Relaxed structures from a DFT study of C on Si's site near the interface of SiO2 on 4H-SiC(1-100)

They can include metastable forms and reference structures, such as a clean host or a free molecule. Learned potentials proposed many of the starting structures, and made any amorphous part.

A periodic cell (C81H4O69Si111, charge -2), relaxed in r2SCAN:
265
Lattice="12.3112 0 0 0 10.0772 0 -0.1149 0.7693 25.09" pbc="T T T"
C 4.571 7.129 0.136
Si 7.612 5.147 0.218
Si 4.539 5.225 0.182
C 7.722 7.053 0.225
H 2.998 10.014 0.189
Si 1.473 5.288 0.319
C 1.453 7.173 0.251
Si 10.723 5.169 0.389
C 10.692 7.076 0.406
Si 6.118 7.806 1.046
Si 3.038 2.752 1.141
C 6.096 4.492 1.077
Si 3.041 7.75 1.123
C 6.005 9.582 1.089
Si 6.152 2.539 1.183
Si 12.294 2.65 1.171
C 9.143 4.532 1.158
C 12.294 4.544 1.177
C 3.03 4.65 1.186
Si 9.141 7.825 1.23
Si 12.25 7.782 1.209
C 2.987 9.613 1.213
C 12.193 9.647 1.249
Si 9.204 2.684 1.28
C 9.078 9.729 1.345
Si 4.602 0.146 1.985
C 1.527 2.083 2.04
C 4.549 2.061 2.018
Si 1.468 0.184 2.052
C 10.775 2.103 2.098
Si 10.641 0.22 2.174
C 7.762 1.899 2.172
C 8.311 0.431 2.506
C 6.137 7.095 2.842
Si 3.049 5.243 2.944
Si 6.114 5.203 2.867
Si 9.175 5.227 2.926
C 3.048 7.128 2.92
Si 12.285 5.208 2.953
C 9.205 7.116 2.959
C 12.284 7.1 2.958
C 7.705 9.693 3.721
Si 1.517 2.703 3.819
Si 4.578 2.695 3.788
Si 7.687 2.702 3.848
Si 10.748 2.721 3.848
C 1.513 4.595 3.848
C 4.585 4.589 3.807
C 7.646 4.592 3.807
C 10.733 4.608 3.83
Si 10.749 7.744 3.844
Si 1.514 7.752 3.821
Si 4.61 7.753 3.766
Si 7.649 7.799 3.754
C 1.503 9.636 3.839
C 4.585 9.632 3.8
C 10.775 9.607 3.895
Si 6.153 0.192 4.615
Si 9.207 0.234 4.619
Si -0.022 0.183 4.733
Si 3.059 0.18 4.685
C -0.02 2.086 4.727
C 3.049 2.079 4.706
C 6.12 2.087 4.689
C 9.225 2.115 4.76
Si 1.509 5.232 5.613
Si 4.594 5.231 5.572
Si 10.739 5.241 5.601
Si 7.664 5.253 5.569
C 1.515 7.126 5.615
C 4.6 7.125 5.571
C 10.75 7.124 5.623
C 7.673 7.156 5.563
Si 6.134 2.71 6.443
Si 6.143 7.765 6.443
C 6.154 9.648 6.438
Si -0.029 2.714 6.487
Si 3.049 2.708 6.464
Si 9.219 2.726 6.502
C 3.057 4.6 6.498
C 6.128 4.604 6.462
C 9.205 4.618 6.493
C 12.273 4.605 6.507
Si 3.066 7.749 6.472
Si -0.029 7.755 6.499
Si 9.209 7.782 6.47
C -0.018 9.641 6.518
C 3.056 9.637 6.483
C 9.228 9.659 6.485
C 4.597 2.087 7.328
Si 4.612 10.267 7.323
Si 7.691 10.274 7.336
C 1.505 2.087 7.368
C 7.668 2.094 7.359
C 10.76 2.103 7.415
Si 1.517 10.269 7.373
Si 10.747 10.276 7.383
Si 6.129 5.238 8.221
C 6.151 7.131 8.235
Si 3.059 5.231 8.274
Si 9.211 5.25 8.257
Si 12.265 5.237 8.28
C -0.033 7.128 8.297
C 3.066 7.125 8.273
C 9.213 7.14 8.266
Si 1.494 2.706 9.126
Si 4.601 2.712 9.072
Si 7.667 2.718 9.114
C 7.659 4.608 9.102
Si 4.63 7.742 9.129
Si 7.68 7.764 9.139
C 4.609 9.626 9.112
C 7.684 9.648 9.137
Si 10.757 2.724 9.187
C 1.494 4.597 9.157
C 4.614 4.603 9.168
C 10.73 4.618 9.219
Si 1.519 7.752 9.151
Si 10.732 7.764 9.177
C 1.51 9.638 9.165
C 10.763 9.65 9.182
C 3.061 2.056 9.918
C 6.114 2.08 9.964
C 9.199 2.09 10.028
Si 3.072 10.235 9.998
Si 6.138 10.273 9.982
Si 9.22 10.283 10.037
C -0.008 2.108 10.119
Si -0.019 10.279 10.081
Si 7.652 5.246 10.841
Si 1.488 5.243 10.916
C 1.523 7.134 10.94
C 4.67 7.122 10.928
C 7.684 7.144 10.938
Si 4.653 5.228 10.973
Si 10.721 5.268 11.017
C 10.716 7.161 10.999
Si 3.042 2.706 11.609
Si 6.073 2.684 11.708
C 3.039 4.595 11.749
Si 9.212 2.695 11.793
C 9.124 4.572 11.781
Si 3.117 7.704 11.773
Si -0.027 7.771 11.811
Si 6.178 7.81 11.826
C 3.082 9.576 11.795
C 6.143 9.684 11.762
C 9.223 9.703 11.84
Si -0.011 2.761 11.927
C 6.21 4.558 11.861
C -0.042 4.657 11.935
Si 9.178 7.826 11.872
C -0.015 9.634 11.889
C 4.521 2.098 12.595
C 7.606 2.125 12.636
Si 4.598 10.283 12.649
C 1.617 2.057 12.651
C 10.738 2.095 12.722
Si 1.573 10.229 12.683
Si 7.652 10.336 12.671
Si 10.763 10.298 12.788
O 8.699 4.951 13.158
O 3.289 6.932 13.234
O 12.243 7.112 13.321
Si 2.994 5.341 13.449
Si 7.153 4.455 13.519
O 6.384 7.504 13.464
O 8.977 7.572 13.513
Si 0.086 5.513 13.615
H 10.668 2.484 13.748
O 7.31 2.843 13.893
O 2.126 2.524 13.958
Si 3.769 2.779 14.123
H 4.633 9.831 14.057
O 1.568 5.255 14.201
O 1.722 9.728 14.223
O 7.611 9.729 14.193
O 4.004 4.407 14.334
Si 7.657 8.099 14.336
O 10.815 9.831 14.368
O 11.39 5.097 14.813
O 6.642 5.125 14.867
O 4.202 2.079 15.492
O 2.79 7.745 15.732
Si 1.755 9.002 15.659
O 7.651 7.817 15.933
Si 11.182 9.409 15.891
O 0.232 8.516 15.958
Si 11.334 4.681 16.374
Si 6.103 5.163 16.384
O 11.024 3.092 16.456
O 5.068 6.413 16.461
O 9.953 8.676 16.612
O 11.523 0.614 16.797
Si 3.976 7.529 16.83
O 2.272 10.096 16.754
Si 4.189 2.839 16.92
O 5.478 3.787 16.966
O 2.946 3.859 17.091
O 10.116 5.442 17.096
O 4.616 9.028 17.093
O 0.444 4.929 17.151
O 7.413 5.271 17.275
Si 8.501 8.347 17.25
Si 11.696 2.03 17.478
O 0.934 2.423 17.725
Si 3.578 10.146 17.728
O 4.162 1.572 17.938
Si 1.53 3.928 17.852
Si 8.792 5.522 18.029
O 7.767 9.626 17.978
O 3.223 7.107 18.205
O 8.677 7.134 18.349
O 11.022 2.129 18.932
O 8.88 4.344 19.155
O 3.177 9.586 19.195
O 1.82 4.332 19.383
Si 8.009 10.181 19.528
Si 3.331 8.002 19.56
O 9.586 9.774 19.629
O 7.882 1.77 19.795
O 4.833 7.755 20.086
Si 8.547 3.236 20.339
O 11.7 8.154 20.337
Si 11.274 2.149 20.539
O 2.088 7.591 20.476
O 7.001 9.29 20.486
Si 10.669 9.357 20.761
Si 1.208 4.333 20.888
O 0.196 3.075 20.993
O 11.531 10.709 21.045
O 9.903 2.784 21.103
O 0.387 5.73 21.054
Si 0.609 7.34 21.086
Si 6.089 8.031 21.078
O 6.927 6.645 21.225
O 7.774 4.17 21.441
O 2.427 4.121 21.953
O 9.676 8.957 21.951
Si 7.795 5.64 22.184
O 9.234 6.424 22.332
O 5.402 8.241 22.506
O 0.599 7.897 22.578
Si 9.362 7.881 23.093
O 2.889 8.98 23.128
Si 2.739 4.474 23.515
Si 4.443 8.916 23.617
O 4.982 10.466 23.596
O 7.315 5.457 23.724
Si 1.365 8.797 23.677
O 0.673 10.286 23.705
O 4.107 5.346 23.756
O 7.613 0.868 23.893
O 1.463 5.414 23.903
O 7.976 8.203 23.902
O 10.398 0.812 24.026
H 10.662 5.531 24.065
O 10.645 8.101 24.058
Si 6.116 1.04 24.598
Si 11.911 1.016 24.635
O 2.824 3.224 24.579
Si 8.966 1.202 24.729
O 12.176 2.642 24.78
O 5.943 2.677 24.754
O 9.042 2.838 24.854

A periodic cell (C81H4O69Si111, charge -2), relaxed in r2SCAN:
265
Lattice="12.3112 0 0 0 10.0772 0 -0.1149 0.7693 25.09" pbc="T T T"
Si 7.625 5.199 0.205
Si 4.548 5.33 0.188
C 7.76 7.091 0.225
C 4.637 7.252 0.181
H 3.08 10.05 0.185
Si 1.482 5.326 0.324
C 1.497 7.219 0.256
Si 10.737 5.194 0.37
C 10.72 7.096 0.395
Si 6.109 2.702 1.075
Si 3.043 2.798 1.126
C 6.079 4.596 1.051
C 9.15 4.559 1.127
Si 3.079 7.796 1.146
Si 6.208 7.849 1.104
Si 9.184 2.71 1.164
Si 12.286 2.667 1.16
C 12.297 4.563 1.173
C 3.042 4.701 1.183
Si 9.172 7.846 1.23
Si 12.27 7.798 1.196
C 3.08 9.661 1.213
C 6.29 9.721 1.172
C 12.195 9.669 1.202
C 9.058 9.751 1.15
C 7.663 0.475 1.277
C 7.645 1.938 1.904
Si 1.499 0.213 2.037
Si 4.686 0.216 2.025
C 1.53 2.109 2.027
C 4.571 2.119 1.991
Si 10.627 0.206 2.096
C 10.731 2.102 2.062
Si 6.125 5.214 2.876
Si 9.168 5.212 2.914
C 3.061 7.146 2.929
C 6.165 7.108 2.876
C 12.286 7.111 2.949
Si 12.279 5.212 2.951
Si 3.054 5.26 2.95
C 9.197 7.107 2.958
Si 7.657 2.562 3.741
Si 1.516 2.708 3.813
Si 4.589 2.699 3.786
Si 10.727 2.695 3.825
C 7.647 4.516 3.77
C 1.513 4.6 3.842
C 4.589 4.594 3.806
C 10.726 4.588 3.816
Si 10.732 7.74 3.831
Si 1.516 7.754 3.821
Si 4.624 7.758 3.782
Si 7.668 7.785 3.835
C 1.502 9.642 3.821
C 4.606 9.639 3.815
C 10.726 9.621 3.858
C 7.673 9.568 3.991
Si 3.063 0.179 4.689
Si 12.267 0.18 4.709
C 6.113 2.047 4.68
C 9.205 2.046 4.711
C 3.049 2.078 4.695
C 12.28 2.08 4.705
Si 6.172 10.22 4.695
Si 9.16 10.215 4.724
Si 1.506 5.222 5.612
Si 4.594 5.216 5.575
Si 7.659 5.177 5.562
Si 10.732 5.215 5.589
C 1.512 7.116 5.612
C 4.6 7.112 5.58
C 7.669 7.056 5.607
C 10.745 7.106 5.614
Si 6.128 2.674 6.434
Si 3.046 2.692 6.462
Si 9.205 2.676 6.469
Si 12.272 2.694 6.475
C 3.052 4.585 6.496
C 6.117 4.561 6.464
C 9.207 4.565 6.481
C 12.268 4.586 6.499
Si 3.063 7.735 6.476
Si 6.145 7.728 6.47
Si 9.197 7.727 6.487
Si 12.275 7.736 6.495
C -0.03 9.621 6.5
C 3.044 9.621 6.484
C 6.114 9.612 6.515
C 9.231 9.612 6.539
C 4.587 2.06 7.328
C 1.496 2.069 7.359
C 7.663 2.056 7.353
C 10.751 2.07 7.399
Si 1.505 10.25 7.368
Si 4.589 10.239 7.358
Si 7.671 10.233 7.364
Si 10.75 10.246 7.4
Si 6.124 5.204 8.222
Si 3.054 5.21 8.275
Si 9.205 5.208 8.251
Si 12.259 5.214 8.275
C -0.039 7.107 8.294
C 3.06 7.105 8.276
C 6.142 7.095 8.256
C 9.211 7.1 8.28
Si 1.486 2.684 9.122
Si 4.593 2.687 9.071
Si 7.662 2.686 9.109
C 7.654 4.574 9.1
Si 4.622 7.718 9.142
C 4.587 9.601 9.141
Si 10.749 2.696 9.177
C 1.488 4.575 9.154
C 4.607 4.577 9.171
C 10.726 4.589 9.214
Si 1.512 7.731 9.151
Si 7.674 7.73 9.151
Si 10.728 7.734 9.184
C 1.499 9.617 9.164
C 7.679 9.614 9.16
C 10.762 9.622 9.195
C 3.051 2.033 9.919
C 6.108 2.053 9.963
C 9.194 2.062 10.025
Si 3.056 10.212 10.013
Si 6.126 10.245 9.996
Si 9.216 10.255 10.048
C -0.015 2.084 10.115
Si -0.023 10.256 10.089
Si 7.647 5.218 10.839
Si 1.482 5.223 10.914
C 1.516 7.114 10.94
C 4.661 7.099 10.941
Si 4.646 5.205 10.975
Si 10.716 5.243 11.013
C 7.679 7.116 10.95
C 10.711 7.135 11.006
Si 3.034 2.686 11.61
Si 6.067 2.661 11.708
Si 9.207 2.671 11.789
C 9.12 4.547 11.776
C 3.031 4.574 11.75
Si 3.107 7.684 11.78
Si -0.031 7.75 11.815
Si 6.172 7.786 11.838
C 3.069 9.555 11.809
C 6.135 9.661 11.774
Si -0.017 2.741 11.924
C 6.205 4.534 11.861
C -0.048 4.636 11.933
Si 9.174 7.8 11.883
C -0.02 9.613 11.898
C 9.22 9.679 11.851
C 4.514 2.077 12.596
C 7.601 2.104 12.635
C 1.609 2.037 12.653
C 10.732 2.076 12.72
Si 1.565 10.21 12.693
Si 4.589 10.263 12.658
Si 7.647 10.316 12.677
Si 10.759 10.28 12.796
O 8.698 4.931 13.152
O 3.272 6.914 13.243
O 12.243 7.093 13.325
Si 7.153 4.436 13.517
Si 2.985 5.321 13.45
O 6.381 7.487 13.477
O 8.974 7.553 13.525
Si 0.079 5.493 13.613
H 10.662 2.47 13.743
O 7.309 2.825 13.892
O 2.121 2.508 13.958
Si 3.764 2.764 14.123
H 4.622 9.816 14.068
O 1.559 5.229 14.203
O 1.714 9.72 14.235
O 7.609 9.716 14.2
O 4.001 4.393 14.332
Si 7.654 8.086 14.345
O 10.821 9.83 14.381
O 11.379 5.083 14.808
O 6.651 5.113 14.866
O 4.195 2.077 15.499
Si 1.756 9.001 15.674
O 2.79 7.744 15.751
O 7.65 7.818 15.945
Si 11.186 9.416 15.907
O 0.233 8.521 15.982
Si 11.33 4.686 16.373
Si 6.111 5.166 16.382
O 11.018 3.098 16.468
O 5.077 6.417 16.452
O 9.955 8.679 16.619
O 11.519 0.621 16.819
Si 3.99 7.534 16.835
O 2.278 10.103 16.759
Si 4.191 2.848 16.922
O 5.483 3.791 16.964
O 2.953 3.874 17.101
O 0.444 4.938 17.142
O 10.118 5.459 17.093
O 4.625 9.038 17.09
O 7.417 5.278 17.278
Si 8.502 8.36 17.256
Si 11.701 2.042 17.489
O 0.943 2.434 17.718
Si 3.588 10.157 17.727
Si 1.531 3.942 17.85
O 4.168 1.583 17.941
Si 8.796 5.539 18.029
O 7.782 9.65 17.977
O 3.26 7.112 18.223
O 8.676 7.149 18.357
O 11.045 2.168 18.948
O 8.895 4.368 19.159
O 3.189 9.601 19.195
O 1.806 4.359 19.381
Si 8.03 10.216 19.523
Si 3.352 8.022 19.57
O 9.609 9.81 19.622
O 7.901 1.802 19.791
O 4.844 7.791 20.122
Si 8.562 3.265 20.346
O 11.717 8.188 20.359
O 2.104 7.611 20.478
O 7.021 9.328 20.479
Si 11.291 2.185 20.557
Si 10.684 9.396 20.763
Si 1.215 4.374 20.894
O 11.554 0.664 21.047
O 0.212 3.111 21.023
O 9.916 2.816 21.114
O 0.393 5.769 21.07
Si 0.629 7.377 21.1
Si 6.111 8.085 21.092
O 6.935 6.691 21.237
O 7.788 4.21 21.442
O 2.452 4.191 21.948
O 9.676 8.993 21.941
Si 7.805 5.678 22.183
O 9.24 6.466 22.349
O 5.455 8.342 22.526
O 0.659 7.948 22.589
Si 9.365 7.931 23.093
O 2.962 9.052 23.157
Si 2.754 4.554 23.509
O 7.693 0.933 23.621
O 7.31 5.502 23.719
Si 1.432 8.85 23.68
Si 4.518 9.018 23.652
O 0.755 10.342 23.7
O 5.076 10.54 23.737
O 4.095 5.476 23.758
O 10.475 0.91 23.87
O 1.459 5.463 23.904
O 7.982 8.263 23.909
H 10.695 5.567 24.044
O 10.648 8.159 24.056
Si 11.938 1.063 24.57
Si 6.339 1.176 24.579
Si 9.001 1.266 24.567
O 2.858 3.296 24.561
O 5.926 2.78 24.674
O 9.152 2.905 24.729
O -0.091 2.681 24.767

A periodic cell (C81H4O69Si111, charge -1, net moment 1 μB), relaxed in r2SCAN:
265
Lattice="12.3112 0 0 0 10.0772 0 -0.1149 0.7693 25.09" pbc="T T T"
C 4.579 7.141 0.141
Si 4.535 5.235 0.178
Si 7.615 5.153 0.211
C 7.731 7.063 0.224
C 1.46 7.172 0.248
H 3.007 10.017 0.184
Si 1.474 5.285 0.316
Si 10.721 5.164 0.385
C 10.695 7.076 0.404
Si 6.125 7.8 1.048
Si 3.035 2.759 1.134
C 6.093 4.509 1.075
Si 3.045 7.751 1.123
C 6.039 9.596 1.113
Si 6.132 2.577 1.169
Si 12.293 2.652 1.168
C 9.139 4.527 1.16
C 12.291 4.544 1.178
C 3.03 4.655 1.187
Si 9.149 7.82 1.233
Si 12.259 7.766 1.203
C 2.999 9.616 1.207
C 12.207 9.637 1.233
Si 9.197 2.678 1.271
C 9.065 9.761 1.362
Si 4.601 0.158 1.994
C 1.525 2.084 2.038
C 4.548 2.07 2.016
Si 1.482 0.188 2.052
Si 10.704 0.206 2.144
C 7.724 1.896 2.143
C 10.766 2.093 2.099
C 8.017 0.347 2.323
C 6.145 7.105 2.845
Si 3.05 5.246 2.945
Si 6.116 5.206 2.87
Si 9.177 5.221 2.926
C 3.051 7.132 2.919
Si 12.285 5.207 2.954
C 9.21 7.115 2.959
C 12.285 7.104 2.958
C 7.728 9.729 3.695
Si 1.518 2.707 3.818
Si 4.576 2.703 3.79
Si 7.678 2.688 3.843
Si 10.752 2.718 3.85
C 1.514 4.597 3.846
C 4.587 4.595 3.806
C 7.649 4.582 3.8
C 10.732 4.604 3.829
Si 10.749 7.743 3.844
Si 1.518 7.751 3.825
Si 4.61 7.753 3.771
Si 7.659 7.797 3.755
C 1.504 9.637 3.836
C 4.594 9.635 3.8
C 10.756 9.627 3.886
Si 6.151 0.203 4.629
Si -0.019 0.19 4.735
Si 3.061 0.183 4.691
Si 9.217 0.206 4.722
C -0.02 2.088 4.725
C 3.05 2.081 4.704
C 6.118 2.091 4.69
C 9.223 2.096 4.748
Si 1.51 5.232 5.616
Si 4.593 5.232 5.575
Si 7.662 5.246 5.567
Si 10.741 5.238 5.601
C 1.516 7.126 5.614
C 4.601 7.126 5.57
C 10.751 7.125 5.62
C 7.673 7.157 5.558
Si 6.132 2.713 6.45
Si 6.141 7.761 6.449
C 6.157 9.646 6.437
Si -0.028 2.715 6.49
Si 3.049 2.71 6.467
Si 9.217 2.723 6.501
C 3.057 4.601 6.497
C 6.128 4.605 6.462
C 9.205 4.615 6.487
C 12.273 4.605 6.506
Si 3.066 7.748 6.477
Si -0.025 7.752 6.504
Si 9.209 7.761 6.48
C -0.021 9.639 6.512
C 3.056 9.637 6.481
C 9.22 9.644 6.504
C 4.597 2.087 7.327
Si 4.609 10.268 7.328
C 1.505 2.087 7.366
C 7.669 2.092 7.358
C 10.758 2.1 7.41
Si 1.518 10.269 7.376
Si 7.679 10.274 7.356
Si 10.756 10.276 7.396
Si 6.128 5.236 8.226
C 6.151 7.13 8.234
Si 3.059 5.23 8.279
Si 9.21 5.242 8.262
Si 12.266 5.235 8.284
C -0.033 7.127 8.296
C 3.066 7.124 8.272
C 9.213 7.134 8.267
Si 1.494 2.705 9.13
Si 4.6 2.712 9.076
Si 7.667 2.717 9.121
C 7.659 4.606 9.101
Si 4.63 7.741 9.133
Si 7.678 7.76 9.146
C 4.609 9.625 9.11
C 7.684 9.645 9.141
Si 10.757 2.723 9.191
C 1.494 4.596 9.156
C 4.614 4.602 9.167
C 10.73 4.615 9.217
Si 1.519 7.75 9.155
Si 10.733 7.759 9.183
C 1.509 9.637 9.162
C 10.761 9.647 9.181
C 3.06 2.055 9.917
C 6.114 2.079 9.963
C 9.199 2.089 10.028
Si 3.071 10.234 10.002
Si 6.135 10.272 9.989
Si 9.219 10.282 10.045
C -0.009 2.106 10.117
Si -0.018 10.278 10.085
Si 7.651 5.244 10.845
Si 1.488 5.242 10.92
C 1.523 7.133 10.938
C 4.67 7.121 10.927
C 7.684 7.142 10.938
Si 4.652 5.227 10.977
Si 10.721 5.266 11.021
C 10.715 7.159 10.998
Si 3.041 2.705 11.613
Si 6.072 2.684 11.713
C 3.039 4.594 11.749
Si 9.212 2.694 11.798
C 9.124 4.571 11.781
Si 3.117 7.703 11.774
Si -0.026 7.77 11.813
Si 6.178 7.809 11.83
C 3.082 9.575 11.793
C 6.142 9.683 11.762
C 9.223 9.701 11.84
Si -0.011 2.76 11.931
C 6.21 4.557 11.861
C -0.042 4.656 11.935
Si 9.178 7.824 11.876
C -0.016 9.633 11.887
C 4.52 2.096 12.595
C 7.606 2.123 12.636
C 1.616 2.055 12.652
C 10.738 2.094 12.723
Si 1.573 10.227 12.686
Si 4.597 10.282 12.652
Si 7.651 10.335 12.675
Si 10.763 10.297 12.792
O 8.699 4.95 13.156
O 3.29 6.931 13.232
O 12.241 7.111 13.319
Si 7.154 4.454 13.524
Si 2.995 5.34 13.453
O 6.384 7.501 13.463
O 8.975 7.569 13.513
Si 0.084 5.513 13.619
H 10.669 2.483 13.748
O 7.309 2.842 13.891
O 2.126 2.524 13.956
Si 3.77 2.777 14.127
H 4.631 9.826 14.058
O 1.567 5.254 14.2
O 1.724 9.721 14.221
O 7.61 9.726 14.193
O 4.006 4.406 14.332
Si 7.656 8.096 14.339
O 10.816 9.827 14.367
O 11.386 5.095 14.811
O 6.644 5.126 14.868
O 4.204 2.076 15.492
O 2.79 7.741 15.735
Si 1.756 8.998 15.661
O 7.648 7.815 15.934
Si 11.182 9.407 15.893
O 0.232 8.514 15.957
Si 11.333 4.682 16.374
Si 6.105 5.162 16.387
O 11.021 3.093 16.456
O 5.069 6.41 16.462
O 9.951 8.674 16.61
O 11.521 0.613 16.797
Si 3.978 7.526 16.832
O 2.273 10.095 16.752
Si 4.193 2.836 16.922
O 5.482 3.784 16.965
O 2.949 3.857 17.088
O 0.447 4.93 17.145
O 10.118 5.446 17.099
O 4.616 9.025 17.095
O 7.416 5.27 17.276
Si 8.5 8.348 17.25
Si 11.695 2.03 17.475
O 0.934 2.423 17.722
Si 3.579 10.146 17.727
Si 1.532 3.927 17.844
O 4.164 1.57 17.938
Si 8.793 5.526 18.029
O 7.767 9.63 17.975
O 3.228 7.103 18.209
O 8.675 7.138 18.352
O 11.023 2.13 18.932
O 8.883 4.352 19.161
O 3.176 9.587 19.195
O 1.819 4.332 19.377
Si 8.009 10.188 19.52
Si 3.33 8.004 19.56
O 9.585 9.778 19.629
O 7.884 1.774 19.795
O 4.827 7.758 20.103
Si 8.551 3.239 20.336
O 11.698 8.155 20.34
Si 11.276 2.151 20.536
O 2.088 7.594 20.48
O 7.004 9.297 20.485
Si 10.67 9.362 20.756
Si 1.207 4.332 20.878
O 0.198 3.075 20.999
O 9.904 2.784 21.106
O 0.386 5.729 21.054
Si 0.607 7.337 21.078
Si 6.094 8.04 21.072
O 11.531 10.712 21.052
O 6.929 6.654 21.231
O 7.777 4.17 21.448
O 2.429 4.125 21.948
O 9.68 8.965 21.956
Si 7.796 5.641 22.178
O 9.235 6.425 22.342
O 5.426 8.266 22.514
O 0.598 7.89 22.578
Si 9.366 7.885 23.088
O 2.896 8.973 23.127
Si 2.738 4.478 23.504
Si 4.448 8.914 23.613
O 4.97 10.471 23.639
O 7.314 5.465 23.725
Si 1.37 8.788 23.665
O 0.689 10.285 23.701
O 4.103 5.359 23.757
O 7.617 0.868 23.905
O 1.46 5.411 23.905
O 7.987 8.22 23.911
O 10.406 0.805 24.03
H 10.659 5.528 24.062
O 10.648 8.103 24.062
Si 11.926 1.017 24.616
Si 6.121 1.052 24.598
O 2.83 3.231 24.575
Si 8.979 1.215 24.713
O 12.177 2.641 24.78
O 5.948 2.685 24.755
O 9.054 2.846 24.841
